We ran r2SCAN meta-GGA on GdPt6Si3 (space group P63/m) (remark: the magnetic order is undecided) and found that its net moment is 0.00 μB per atom.
We ran r2SCAN meta-GGA on KCuF4 (space group P21/c) and found that its net moment is 0.00 μB per atom.